Relaxed structures from a DFT study of Hf on Mg's site in MgZn7Se8 (F-43m)

They can include metastable forms and reference structures, such as a clean host or a free molecule. Learned potentials proposed many of the starting structures, and made any amorphous part.

A periodic cell (HfMg3Se32Zn28, charge +2), relaxed in r2SCAN with forces of up to 0.32 eV/Å left:
64
Lattice="0 11.4043 0 -11.4043 0 0 0 0 11.4043" pbc="T T T"
Zn -2.925 2.903 0.067
Zn -8.501 8.48 0.067
Se -4.306 1.422 1.42
Se -7.164 4.241 1.448
Se -1.438 4.285 1.423
Se -9.984 7.1 1.419
Se -7.12 9.967 1.423
Se -1.448 9.956 1.445
Se -9.935 1.469 1.468
Se -4.234 7.171 1.459
Zn -2.916 0.071 2.901
Zn -5.726 2.859 2.858
Zn -0.08 2.904 2.908
Zn -8.548 5.679 2.858
Zn -2.879 5.696 2.865
Zn -11.334 8.489 2.902
Zn -5.71 8.526 2.865
Zn -8.501 11.325 2.908
Se -7.173 1.456 4.233
Se -9.95 4.232 4.233
Se -1.469 7.168 4.224
Se -4.237 9.936 4.223
Se -1.438 1.427 4.29
Se -4.291 4.271 4.271
Se -7.136 7.114 4.271
Se -9.979 9.968 4.29
Zn -8.557 2.849 5.692
Zn -2.879 2.863 5.707
Zn -5.718 5.688 5.694
Mg -0.003 5.708 5.691
Zn -8.544 8.525 5.707
Zn -2.877 8.528 5.692
Mg -5.697 11.402 5.691
Zn -0.019 11.387 5.695
Se -9.989 1.416 7.103
Se -7.137 4.269 7.112
Se -4.289 7.116 7.116
Se -1.44 9.966 7.108
Se -4.239 1.453 7.168
Se -1.466 4.241 7.154
Se -9.953 7.167 7.168
Se -7.164 9.939 7.154
Zn -8.497 0.058 8.481
Zn -11.347 2.907 8.481
Zn -5.715 2.854 8.528
Zn -8.552 5.69 8.528
Zn -2.876 5.687 8.534
Zn -5.718 8.529 8.534
Zn -0.09 8.484 8.498
Zn -2.922 11.316 8.498
Se -1.479 1.469 9.926
Se -4.248 4.229 9.931
Se -7.177 7.157 9.931
Se -9.936 9.926 9.926
Se -7.121 1.423 9.967
Se -9.983 4.284 9.967
Se -1.44 7.103 9.974
Se -4.303 9.966 9.974
Zn -8.497 2.908 11.332
Zn -2.907 8.499 11.337
Hf -11.392 0.013 11.388
Mg -5.697 5.709 11.395
Zn -0.015 5.686 11.395
Zn -5.72 11.392 11.395

A periodic cell (HfMg3Se32Zn28), relaxed in r2SCAN:
64
Lattice="0 11.4043 0 -11.4043 0 0 0 0 11.4043" pbc="T T T"
Zn -8.583 2.821 0.021
Zn -0.033 5.673 0.025
Zn -5.732 11.372 0.025
Zn -2.947 2.918 0.095
Mg -5.64 5.766 0.094
Zn -8.489 8.458 0.096
Se -10.054 1.35 1.36
Se -7.174 4.232 1.446
Se -4.12 7.285 1.358
Se -4.306 1.403 1.457
Se -1.455 4.277 1.466
Se -10.004 7.1 1.459
Se -7.127 9.949 1.466
Se -1.393 10.016 1.742
Zn -0.035 2.801 2.826
Zn -2.959 5.777 2.807
Zn -5.628 8.444 2.807
Zn -8.602 11.37 2.826
Zn -5.741 2.854 2.872
Zn -8.552 5.664 2.872
Zn -2.925 0.049 2.985
Zn -11.358 8.488 2.985
Se -7.21 1.437 4.219
Se -9.969 4.195 4.219
Se -1.435 1.453 4.325
Se -4.296 4.279 4.265
Se -7.127 7.108 4.265
Se -1.486 7.119 4.272
Se -4.288 9.918 4.273
Se -9.951 9.971 4.326
Mg -5.731 0.005 5.697
Zn -8.58 2.825 5.692
Zn -2.88 2.88 5.704
Mg -11.4 5.676 5.698
Zn -5.734 5.671 5.702
Zn -8.525 8.524 5.705
Zn -2.881 8.523 5.702
Zn -0.027 11.378 5.706
Se -9.997 1.408 7.142
Se -4.265 1.476 7.144
Se -7.16 4.246 7.126
Se -9.931 7.143 7.147
Se -4.308 7.097 7.131
Se -1.447 9.96 7.108
Se -1.471 4.235 7.155
Se -7.17 9.933 7.155
Zn -8.491 0.04 8.521
Zn -11.365 2.914 8.522
Zn -0.047 8.495 8.544
Zn -2.917 11.36 8.54
Zn -5.731 2.831 8.562
Zn -8.575 5.674 8.561
Zn -2.892 5.656 8.552
Zn -5.749 8.513 8.553
Se -1.522 1.565 9.927
Se -1.415 7.007 9.923
Se -9.839 9.886 9.929
Se -4.397 9.989 9.923
Se -7.139 1.425 10.006
Se -4.298 4.234 9.963
Se -9.979 4.265 10.007
Se -7.172 7.107 9.963
Zn -2.096 9.307 10.546
Hf -0.273 11.133 11.187

A periodic cell (HfMg3Se32Zn28, atomic moments summing to 1.3 μB), relaxed in r2SCAN:
64
Lattice="0 11.4043 0 -11.4043 0 0 0 0 11.4043" pbc="T T T"
Zn -5.697 0.004 0.012
Zn -8.527 2.874 0.002
Zn -11.393 5.706 0.013
Mg -5.694 5.706 0.004
Hf -0.002 11.398 0.009
Se -4.273 1.438 1.433
Se -1.418 4.277 1.426
Se -9.968 7.136 1.432
Se -7.12 9.978 1.432
Se -9.911 1.49 1.48
Se -7.147 4.262 1.473
Se -4.244 7.149 1.477
Se -1.498 9.91 1.495
Zn -8.531 0.011 2.868
Zn -2.873 0.007 2.875
Zn -11.393 2.87 2.87
Zn -5.696 2.864 2.867
Zn -8.547 5.716 2.865
Zn -2.831 5.701 2.862
Zn -11.401 8.535 2.873
Zn -5.693 8.552 2.865
Se -1.417 1.43 4.276
Se -7.148 1.473 4.261
Se -9.931 4.257 4.258
Se -4.262 4.285 4.281
Se -7.117 7.135 4.284
Se -1.455 7.157 4.261
Se -4.242 9.94 4.262
Se -9.974 9.985 4.272
Zn -11.392 0.006 5.709
Mg -5.694 0.007 5.703
Zn -8.544 2.864 5.717
Zn -2.833 2.861 5.704
Mg -11.392 5.706 5.705
Zn -5.687 5.71 5.708
Zn -8.545 8.567 5.695
Zn -2.829 8.565 5.717
Se -9.967 1.434 7.133
Se -4.245 1.475 7.145
Se -7.114 4.288 7.127
Se -4.257 7.135 7.124
Se -9.928 7.158 7.145
Se -1.413 9.99 7.135
Se -1.45 4.257 7.155
Se -7.141 9.942 7.15
Zn -2.87 0.009 8.536
Zn -11.396 2.87 8.546
Zn -8.542 5.708 8.548
Zn -2.835 5.713 8.549
Zn -11.394 8.534 8.537
Zn -5.689 8.546 8.545
Zn -8.528 11.403 8.538
Zn -5.694 2.863 8.55
Se -1.48 1.488 9.921
Se -4.245 4.267 9.934
Se -7.139 7.152 9.938
Se -9.912 9.924 9.919
Se -7.117 1.434 9.976
Se -9.967 4.286 9.977
Se -1.415 7.133 9.982
Se -4.275 9.981 9.976
Zn -2.868 2.874 11.399
Zn -8.529 8.538 11.399
Zn -2.876 8.53 11.401

A periodic cell (HfMg3Se32Zn28, charge -2, atomic moments summing to 1.2 μB), relaxed in r2SCAN with forces of up to 0.20 eV/Å left:
64
Lattice="0 11.4043 0 -11.4043 0 0 0 0 11.4043" pbc="T T T"
Zn -2.886 2.951 0.012
Zn -8.433 8.497 0.02
Zn -2.923 8.48 0.011
Se -10.056 1.354 1.346
Se -4.279 1.446 1.4
Se -7.214 4.201 1.443
Se -1.417 4.302 1.443
Se -9.963 7.128 1.402
Se -7.103 9.992 1.444
Se -4.306 7.101 1.497
Se -1.51 9.894 1.48
Zn -2.854 0.016 2.847
Zn -5.732 2.835 2.837
Zn -0.013 2.806 2.805
Zn -8.58 5.679 2.846
Zn -11.387 8.557 2.849
Zn -8.599 11.401 2.803
Zn -2.861 5.672 2.869
Zn -5.735 8.547 2.871
Se -7.193 1.438 4.21
Se -9.973 4.215 4.215
Se -1.446 7.123 4.194
Se -4.28 9.954 4.198
Se -1.446 1.453 4.262
Se -4.302 4.254 4.262
Se -7.169 7.119 4.269
Se -9.964 9.979 4.262
Zn -2.859 8.54 5.601
Mg -5.637 0.071 5.702
Zn -8.573 2.833 5.68
Zn -2.94 2.792 5.749
Zn -5.735 5.685 5.678
Mg -11.34 5.767 5.71
Zn -0.05 11.375 5.678
Zn -8.626 8.501 5.752
Se -1.483 9.938 6.952
Se -9.993 1.415 7.107
Se -7.152 4.268 7.095
Se -1.465 4.281 7.061
Se -4.284 7.12 7.065
Se -7.118 9.947 7.061
Se -4.18 1.384 7.232
Se -10.036 7.247 7.238
Zn -5.647 2.826 8.444
Zn -8.594 5.765 8.445
Zn -8.434 0.051 8.472
Zn -11.376 2.964 8.483
Zn -2.851 5.689 8.507
Zn -5.724 8.538 8.504
Zn -0.467 9.157 9.168
Zn -2.192 10.822 9.291
Se -1.488 1.727 9.892
Se -9.934 4.318 9.949
Se -4.285 4.272 9.905
Se -7.127 7.101 9.905
Se -9.643 9.916 9.9
Se -7.088 1.485 9.953
Se -1.479 7.044 9.996
Se -4.375 9.917 10
Hf -0.162 11.213 11.113
Zn -5.717 0.014 11.377
Zn -8.613 2.802 11.373
Zn -11.4 5.689 11.377
Mg -5.731 5.658 11.401

A periodic cell (HfMg3Se32Zn28, charge -1, atomic moments summing to 0.6 μB), relaxed in r2SCAN:
64
Lattice="0 11.4043 0 -11.4043 0 0 0 0 11.4043" pbc="T T T"
Zn -2.92 2.97 0.039
Zn -2.962 8.447 0.038
Zn -8.412 8.46 0.061
Se -10.031 1.387 1.355
Se -4.287 1.441 1.397
Se -7.204 4.207 1.446
Se -1.421 4.306 1.438
Se -9.965 7.115 1.406
Se -1.498 9.892 1.43
Se -7.101 9.99 1.445
Se -4.328 7.081 1.52
Zn -2.856 0.018 2.831
Zn -5.735 2.831 2.845
Zn -0.02 2.823 2.815
Zn -11.387 8.547 2.846
Zn -8.59 11.394 2.811
Zn -8.576 5.671 2.855
Zn -2.868 5.665 2.878
Zn -5.74 8.543 2.882
Se -7.188 1.432 4.22
Se -1.447 1.445 4.242
Se -9.981 4.225 4.227
Se -1.45 7.13 4.189
Se -9.969 9.975 4.243
Se -4.27 9.961 4.186
Se -4.304 4.245 4.271
Se -7.172 7.117 4.279
Zn -2.877 8.528 5.594
Zn -0.04 11.376 5.649
Mg -5.627 0.069 5.715
Zn -8.572 2.839 5.672
Zn -2.94 2.783 5.746
Zn -5.736 5.679 5.685
Mg -11.347 5.781 5.722
Zn -8.63 8.504 5.748
Se -1.487 9.949 6.925
Se -9.998 1.408 7.098
Se -7.158 4.264 7.102
Se -1.466 4.272 7.074
Se -4.285 7.121 7.072
Se -7.13 9.949 7.081
Se -4.164 1.382 7.25
Se -10.039 7.265 7.252
Zn -5.655 2.819 8.444
Zn -8.596 5.767 8.449
Zn -8.452 0.05 8.461
Zn -11.355 2.961 8.456
Zn -2.85 5.692 8.511
Zn -5.714 8.549 8.511
Zn -0.46 9.139 9.078
Zn -2.181 10.82 9.223
Se -7.107 1.465 9.946
Se -1.462 1.729 9.949
Se -9.945 4.311 9.944
Se -4.282 4.27 9.899
Se -7.126 7.112 9.902
Se -1.483 7.076 10.004
Se -9.66 9.91 9.962
Se -4.341 9.919 10.009
Hf -0.126 11.266 11.074
Zn -5.72 0.005 11.372
Zn -8.594 2.821 11.37
Mg -5.735 5.658 11.395
Zn -0.002 5.693 11.372

A periodic cell (HfMg3Se32Zn28, charge +1, atomic moments summing to 0.7 μB), relaxed in r2SCAN:
64
Lattice="0 11.4043 0 -11.4043 0 0 0 0 11.4043" pbc="T T T"
Zn -2.907 2.88 0.027
Zn -8.516 8.502 0.022
Se -4.304 1.424 1.424
Se -1.433 4.269 1.421
Se -9.988 7.114 1.411
Se -7.123 9.963 1.425
Se -9.905 1.475 1.46
Se -7.154 4.248 1.458
Se -4.248 7.153 1.465
Se -1.499 9.936 1.455
Zn -8.569 5.683 2.843
Zn -2.905 0.029 2.881
Zn -5.72 2.851 2.866
Zn -0.043 2.871 2.879
Zn -2.868 5.685 2.855
Zn -11.374 8.515 2.87
Zn -5.716 8.528 2.862
Zn -8.517 11.368 2.88
Se -7.164 1.452 4.247
Se -9.955 4.231 4.236
Se -1.464 7.157 4.227
Se -4.248 9.928 4.237
Se -1.431 1.415 4.273
Se -4.28 4.267 4.276
Se -7.145 7.11 4.268
Se -9.984 9.973 4.268
Zn -8.573 2.832 5.694
Zn -2.866 2.839 5.702
Zn -5.722 5.683 5.692
Mg -0.006 5.7 5.697
Zn -8.563 8.533 5.692
Zn -2.867 8.528 5.695
Mg -5.7 11.393 5.694
Zn -0.017 11.38 5.697
Se -9.99 1.406 7.118
Se -7.15 4.265 7.11
Se -4.282 7.107 7.112
Se -7.161 9.928 7.141
Se -1.44 9.969 7.121
Se -4.256 1.458 7.154
Se -1.459 4.226 7.156
Se -9.954 7.162 7.162
Zn -8.513 0.018 8.507
Zn -11.376 2.861 8.523
Zn -5.722 2.854 8.531
Zn -8.565 5.686 8.538
Zn -2.864 5.682 8.538
Zn -5.711 8.526 8.53
Zn -0.048 8.518 8.524
Zn -2.902 11.37 8.518
Se -1.506 1.46 9.94
Se -4.259 4.24 9.93
Se -7.163 7.142 9.927
Se -9.909 9.926 9.929
Se -7.121 1.422 9.966
Se -9.983 4.269 9.973
Se -1.437 7.115 9.972
Se -4.298 9.963 9.963
Zn -8.506 2.888 11.369
Mg -5.699 5.704 11.398
Zn -0.017 5.683 11.396
Zn -2.902 8.511 11.368
Hf -11.395 11.402 11.399
Zn -5.716 11.385 11.397

A periodic cell (HfMg3Se32Zn28), relaxed in r2SCAN:
64
Lattice="0 11.4043 0 -11.4043 0 0 0 0 11.4043" pbc="T T T"
Mg -5.687 5.645 0.013
Zn -8.486 8.391 0.041
Zn -2.935 2.857 0.057
Se -1.326 9.998 1.332
Se -4.267 1.35 1.426
Se -7.168 4.168 1.434
Se -1.407 4.225 1.415
Se -9.964 7.048 1.44
Se -4.197 7.128 1.434
Se -7.099 9.909 1.405
Se -9.904 1.423 1.601
Zn -5.695 2.805 2.828
Zn -8.514 5.64 2.838
Zn -2.834 5.666 2.843
Zn -11.369 8.527 2.81
Zn -5.664 8.491 2.846
Zn -2.807 11.339 2.812
Zn -0.051 2.86 2.944
Zn -8.455 11.264 2.943
Se -7.097 1.394 4.245
Se -9.918 4.217 4.236
Se -4.243 4.219 4.247
Se -1.425 7.129 4.202
Se -4.207 9.903 4.213
Se -1.421 1.351 4.272
Se -7.094 7.071 4.252
Se -9.944 9.882 4.281
Zn -8.5 2.815 5.663
Zn -2.825 2.804 5.698
Zn -5.668 5.649 5.673
Mg -0.001 5.649 5.691
Zn -2.839 8.488 5.666
Zn -11.369 11.328 5.672
Mg -5.737 11.252 5.749
Zn -8.433 8.522 5.756
Se -9.963 1.413 6.995
Se -4.23 1.392 7.107
Se -7.092 4.235 7.106
Se -9.914 7.087 7.12
Se -4.249 7.074 7.099
Se -1.395 9.905 7.101
Se -1.434 4.177 7.165
Se -7.239 9.951 7.244
Zn -5.749 8.527 8.442
Zn -11.315 2.753 8.549
Zn -5.645 2.813 8.513
Zn -2.837 5.644 8.518
Zn -8.524 5.664 8.541
Zn -0.037 8.386 8.492
Zn -2.917 11.265 8.462
Zn -9.299 0.839 9.306
Se -1.58 1.428 9.911
Se -4.225 4.22 9.928
Se -7.107 7.091 9.926
Se -4.266 9.883 9.949
Se -6.982 1.409 9.966
Se -9.963 4.268 9.966
Se -1.433 7.043 9.973
Se -9.956 9.678 9.961
Hf -11.122 0.194 11.138
Zn -8.562 2.733 11.311
Zn -11.382 5.664 11.394
Zn -2.801 8.522 11.377
Zn -5.665 11.323 11.372

A periodic cell (HfMg3Se32Zn28), relaxed in r2SCAN:
64
Lattice="0 11.4043 0 -11.4043 0 0 0 0 11.4043" pbc="T T T"
Zn -5.674 0.033 0.005
Zn -2.965 2.963 0.08
Mg -5.776 5.668 0.07
Zn -8.508 8.515 0.059
Se -1.338 10.073 1.328
Se -7.284 4.138 1.364
Se -1.424 4.333 1.419
Se -9.975 7.159 1.447
Se -4.231 7.188 1.426
Se -7.104 10.003 1.428
Se -4.301 1.462 1.459
Se -9.975 1.446 1.71
Zn -2.811 0.046 2.806
Zn -5.775 2.957 2.813
Zn -8.504 5.649 2.792
Zn -11.393 8.598 2.828
Zn -5.67 8.553 2.846
Zn -2.873 5.745 2.863
Zn -0.099 2.978 2.977
Zn -8.454 11.333 2.975
Se -7.121 7.131 4.232
Se -1.437 7.195 4.22
Se -4.196 9.973 4.189
Se -7.13 1.495 4.261
Se -1.463 1.458 4.301
Se -9.951 4.315 4.273
Se -4.278 4.3 4.259
Se -9.986 9.977 4.295
Mg -5.661 0.01 5.668
Zn -0.012 0.032 5.682
Zn -8.551 2.894 5.691
Zn -5.692 5.731 5.676
Zn -8.547 8.525 5.669
Zn -2.85 8.562 5.67
Zn -2.823 2.968 5.76
Mg -0.084 5.681 5.771
Se -9.918 1.392 7.065
Se -4.256 1.498 7.131
Se -7.114 4.317 7.117
Se -4.249 7.137 7.103
Se -9.958 7.197 7.13
Se -7.093 9.889 7.092
Se -1.433 10.006 7.11
Se -1.382 4.151 7.257
Zn -8.434 11.402 8.437
Zn -2.804 5.652 8.466
Zn -8.523 5.778 8.521
Zn -5.669 8.527 8.543
Zn -0.06 8.518 8.509
Zn -2.963 11.355 8.471
Zn -5.683 2.893 8.554
Zn -10.798 2.266 9.175
Se -7.064 1.394 9.924
Se -4.264 4.316 9.945
Se -9.898 9.922 9.903
Se -1.682 1.449 9.978
Se -9.973 4.494 9.951
Se -7.13 7.196 9.954
Se -1.464 7.16 9.958
Se -4.294 9.98 9.979
Zn -9.067 2.392 10.945
Hf -11.17 0.317 11.194
Zn -0.011 5.793 11.391
Zn -2.835 8.595 11.385

A periodic cell (HfMg3Se32Zn28, charge -1, atomic moments summing to 0.6 μB), relaxed in r2SCAN:
64
Lattice="0 11.4043 0 -11.4043 0 0 0 0 11.4043" pbc="T T T"
Zn -5.686 0.007 0.032
Zn -11.375 5.694 0.04
Mg -5.739 5.734 0.016
Zn -8.566 8.593 0.03
Hf -0.16 0.139 0.32
Se -4.303 1.48 1.402
Se -1.497 4.349 1.391
Se -1.465 9.641 1.444
Se -9.713 1.457 1.479
Se -7.126 4.27 1.502
Se -9.908 7.096 1.452
Se -4.265 7.141 1.483
Se -7.074 9.957 1.453
Zn -0.785 2.085 2.08
Zn -2.439 0.252 2.578
Zn -5.706 2.835 2.887
Zn -2.857 5.713 2.891
Zn -11.316 8.427 2.943
Zn -5.598 8.614 2.914
Zn -8.444 11.366 2.927
Zn -8.539 5.658 2.977
Se -4.076 10.081 4.128
Se -9.984 4.188 4.177
Se -7.128 1.465 4.323
Se -4.269 4.279 4.321
Se -1.439 7.124 4.317
Se -7.076 7.179 4.292
Se -9.964 9.983 4.304
Se -1.375 1.519 4.485
Zn -8.601 2.944 5.667
Mg -11.305 5.641 5.7
Zn -5.69 5.733 5.726
Zn -8.523 8.559 5.733
Zn -2.841 8.638 5.655
Mg -5.602 11.375 5.665
Zn -11.375 0.036 5.76
Zn -2.844 2.881 5.801
Se -7.135 4.315 7.133
Se -4.246 7.19 7.107
Se -9.925 1.448 7.171
Se -4.261 1.465 7.199
Se -1.418 4.272 7.216
Se -9.934 7.194 7.194
Se -7.131 9.983 7.161
Se -1.391 9.979 7.152
Zn -5.729 2.877 8.535
Zn -2.837 5.738 8.522
Zn -5.694 8.576 8.544
Zn -2.845 11.391 8.527
Zn -8.537 0.01 8.588
Zn -11.375 2.845 8.575
Zn -8.547 5.729 8.579
Zn -11.38 8.592 8.598
Se -4.31 4.337 9.883
Se -1.377 7.094 9.948
Se -7.078 1.423 9.969
Se -1.522 1.491 9.952
Se -9.945 4.272 10.009
Se -7.169 7.214 9.954
Se -4.258 9.974 9.987
Se -9.995 10.048 10.05
Zn -2.9 8.409 11.314
Zn -8.444 2.883 11.392
Zn -2.947 2.958 11.362

A periodic cell (HfMg3Se32Zn28), relaxed in r2SCAN:
64
Lattice="0 11.4043 0 -11.4043 0 0 0 0 11.4043" pbc="T T T"
Zn -2.941 2.975 0.051
Zn -8.408 8.45 0.076
Se -10.065 1.356 1.343
Se -4.289 1.443 1.402
Se -7.209 4.202 1.437
Se -1.426 4.303 1.427
Se -9.965 7.11 1.4
Se -7.098 9.991 1.43
Se -4.309 7.1 1.514
Se -1.491 9.908 1.469
Zn -5.739 2.842 2.848
Zn -0.032 2.835 2.816
Zn -8.582 11.384 2.81
Zn -2.891 0.063 2.883
Zn -8.568 5.667 2.855
Zn -2.867 5.666 2.878
Zn -11.345 8.508 2.883
Zn -5.742 8.543 2.882
Se -7.192 1.435 4.211
Se -9.983 4.228 4.22
Se -1.451 7.135 4.197
Se -4.272 9.96 4.194
Se -1.443 1.456 4.256
Se -4.302 4.249 4.269
Se -7.175 7.121 4.277
Se -9.965 9.977 4.251
Zn -2.895 8.517 5.604
Zn -0.029 11.391 5.647
Mg -5.633 0.078 5.718
Zn -8.559 2.858 5.664
Zn -5.735 5.684 5.678
Mg -11.345 5.779 5.734
Zn -2.947 2.794 5.754
Zn -8.625 8.5 5.755
Se -1.477 9.948 6.92
Se -9.989 1.418 7.087
Se -7.153 4.274 7.101
Se -1.46 4.261 7.087
Se -4.287 7.118 7.081
Se -7.136 9.954 7.086
Se -4.156 1.377 7.257
Se -10.045 7.28 7.27
Zn -8.426 0.091 8.439
Zn -5.652 2.822 8.437
Zn -11.333 2.963 8.448
Zn -8.592 5.771 8.45
Zn -2.851 5.681 8.506
Zn -5.713 8.559 8.504
Zn -0.451 9.068 9.016
Zn -2.216 10.802 9.147
Se -7.099 1.471 9.949
Se -9.942 4.307 9.942
Se -4.274 4.264 9.9
Se -7.131 7.132 9.902
Se -1.43 1.692 9.975
Se -1.477 7.068 10.005
Se -4.333 9.93 10.005
Se -9.68 9.968 9.977
Hf -0.189 11.186 11.094
Zn -5.716 0.018 11.373
Zn -8.595 2.818 11.362
Zn -11.398 5.676 11.373
Mg -5.733 5.664 11.395
Zn -2.975 8.431 11.394

A periodic cell (HfMg3Se32Zn28, charge -1, atomic moments summing to 0.6 μB), relaxed in r2SCAN with forces of up to 0.10 eV/Å left:
64
Lattice="0 11.4043 0 -11.4043 0 0 0 0 11.4043" pbc="T T T"
Zn -8.586 2.82 0.029
Zn -2.905 2.883 0.04
Zn -0.038 5.673 0.009
Zn -8.522 8.501 0.041
Zn -5.731 11.367 0.009
Mg -5.647 5.758 0.085
Se -10.033 1.373 1.403
Se -4.291 1.399 1.446
Se -7.173 4.233 1.45
Se -10.006 7.115 1.446
Se -4.136 7.27 1.361
Se -1.456 4.268 1.453
Se -7.137 9.95 1.453
Se -1.453 9.953 1.767
Zn -0.018 2.815 2.828
Zn -2.956 5.763 2.796
Zn -5.642 8.449 2.796
Zn -8.59 11.388 2.828
Zn -5.733 2.839 2.857
Zn -8.568 5.673 2.857
Zn -2.898 0.04 2.989
Zn -11.365 8.508 2.989
Se -7.197 1.445 4.233
Se -9.962 4.209 4.234
Se -1.43 1.464 4.33
Se -4.3 4.274 4.26
Se -7.132 7.105 4.26
Se -1.488 7.103 4.272
Se -4.302 9.916 4.272
Se -9.941 9.976 4.33
Mg -5.731 -0.001 5.704
Zn -8.58 2.825 5.708
Zn -2.885 2.876 5.705
Zn -5.734 5.672 5.697
Mg -0.003 5.675 5.705
Zn -8.53 8.52 5.705
Zn -2.882 8.523 5.696
Zn -0.027 11.378 5.711
Se -9.995 1.41 7.143
Se -4.269 1.466 7.14
Se -1.477 4.232 7.145
Se -7.155 4.251 7.131
Se -9.94 7.137 7.141
Se -4.31 7.095 7.128
Se -7.173 9.929 7.145
Se -1.452 9.953 7.097
Zn -8.508 0.016 8.54
Zn -11.392 2.896 8.54
Zn -5.728 2.824 8.56
Zn -8.582 5.677 8.56
Zn -2.886 5.652 8.553
Zn -5.753 8.519 8.553
Zn -0.037 8.521 8.572
Zn -2.885 11.369 8.57
Se -1.509 1.547 9.899
Se -1.419 7.002 9.916
Se -9.857 9.897 9.899
Se -4.402 9.987 9.916
Se -7.145 1.43 10.005
Se -4.3 4.231 9.961
Se -9.976 4.26 10.005
Se -7.175 7.105 9.961
Zn -2.04 9.364 10.564
Hf -0.247 11.157 11.299

A periodic cell (HfMg7Se64Zn56, charge +2), relaxed in r2SCAN:
128
Lattice="-11.4043 0 11.4043 0 11.4043 11.4043 -11.4043 11.4043 0" pbc="T T T"
Zn -2.912 2.918 0.081
Zn -8.486 8.492 0.08
Zn -2.914 0.086 2.92
Zn -5.722 2.868 2.869
Zn -0.076 2.919 2.917
Zn -8.536 5.684 2.869
Zn -2.868 5.724 2.869
Zn -11.324 8.494 2.92
Zn -5.681 8.537 2.869
Zn -8.488 11.334 2.917
Se -4.276 4.276 4.279
Se -7.126 7.125 4.28
Se -9.974 9.981 4.302
Se -12.825 12.831 4.303
Zn -8.536 2.868 5.683
Zn -2.867 2.869 5.724
Zn -5.701 5.703 5.705
Zn -8.536 8.538 5.724
Zn -2.867 8.537 5.683
Zn -14.248 8.56 5.719
Zn -11.402 11.406 5.745
Mg -5.7 11.407 5.706
Zn -8.556 14.253 5.722
Mg -11.398 17.104 5.705
Se -7.127 4.276 7.129
Se -4.276 7.126 7.13
Se -12.831 9.977 7.139
Se -9.975 12.833 7.141
Se -9.95 7.159 7.161
Se -7.16 9.95 7.163
Se -15.648 12.857 7.161
Se -12.858 15.648 7.163
Zn -8.486 0.083 8.491
Zn -11.325 2.917 8.494
Zn -5.681 2.869 8.538
Zn -8.536 5.725 8.538
Zn -2.867 5.684 8.539
Zn -5.722 8.537 8.539
Zn -0.078 8.489 8.493
Zn -2.915 11.331 8.496
Zn -14.25 5.721 8.559
Zn -17.09 8.56 8.56
Zn -11.396 8.559 8.559
Zn -14.25 11.414 8.56
Zn -8.557 11.4 8.56
Zn -11.411 14.253 8.562
Zn -5.717 14.254 8.56
Zn -8.557 17.094 8.562
Se -9.944 9.945 9.948
Se -9.977 4.3 9.982
Se -12.832 7.137 9.978
Se -7.158 7.159 9.954
Se -15.671 9.976 9.979
Se -4.299 9.978 9.982
Se -18.507 12.831 9.983
Se -7.136 12.832 9.979
Se -12.86 12.861 9.95
Se -15.647 15.647 9.953
Se -9.976 15.673 9.98
Se -12.83 18.509 9.983
Zn -8.488 2.92 11.329
Zn -2.915 8.493 11.333
Zn -11.404 5.745 11.406
Zn -14.252 8.559 11.413
Zn -8.556 8.559 11.4
Zn -17.066 11.406 11.407
Mg -11.403 11.401 11.407
Zn -5.742 11.406 11.406
Zn -14.249 14.252 11.4
Zn -8.559 14.252 11.414
Mg -17.104 17.105 11.412
Zn -11.404 17.07 11.408
Mg -5.7 17.103 11.402
Hf -11.401 22.794 11.41
Se -12.828 4.3 12.832
Se -9.976 7.137 12.835
Se -18.508 9.98 12.835
Se -7.136 9.977 12.835
Se -15.671 12.832 12.836
Se -4.298 12.83 12.83
Se -12.831 15.672 12.836
Se -9.977 18.511 12.833
Se -15.649 7.159 12.859
Se -12.863 9.945 12.866
Se -21.358 12.858 12.855
Se -9.947 12.861 12.864
Se -18.571 15.641 12.877
Se -7.16 15.648 12.86
Se -15.64 18.572 12.877
Se -12.862 21.354 12.867
Zn -8.556 5.722 14.253
Zn -11.411 8.559 14.255
Zn -5.717 8.562 14.254
Zn -14.25 11.399 14.254
Zn -8.559 11.413 14.255
Zn -17.089 14.253 14.254
Zn -11.398 14.251 14.253
Zn -14.248 17.095 14.255
Se -18.569 12.873 15.645
Se -21.336 15.64 15.643
Se -9.949 15.647 15.649
Se -12.868 18.572 15.645
Se -15.637 21.341 15.642
Se -12.857 7.158 15.652
Se -15.648 9.95 15.65
Se -9.977 9.976 15.676
Se -12.832 12.831 15.676
Se -7.158 12.857 15.651
Se -15.679 15.682 15.685
Se -18.53 18.533 15.685
Zn -8.559 8.56 17.095
Zn -11.406 11.405 17.072
Zn -14.251 14.253 17.095
Zn -17.106 17.11 17.108
Mg -11.407 17.103 17.109
Mg -17.105 22.802 17.108
Se -12.832 9.978 18.515
Se -9.979 12.83 18.512
Se -18.53 15.682 18.535
Se -15.68 18.532 18.533
Se -15.64 12.872 18.576
Se -12.872 15.64 18.576
Se -21.341 18.57 18.575
Se -18.571 21.34 18.575
Se -15.637 15.639 21.341
Se -18.569 18.571 21.345
Se -12.849 12.853 21.366
Se -21.348 21.352 21.352
